reaction ZrCl$_4$* + AlI$_2$* → AlClI$_2$* + ZrCl$_3$* on Al-terminated D023-ZrAl$_3$(110) / rev-vdW-DF2 (remark: close to its periodic image, so may depend on the cell's size) / Zr-Cl distance in the transition state (breaking bond): 3.46 Å / Cl-Al distance in the transition state (forming bond): 3.22 Å / magnitude of the transition state's imaginary frequency (rigid slab): 89 cm-1 / net Bader charge on the adsorbate in the transition state: -1.92 e / zero-point correction to the forward barrier: -0.02 eV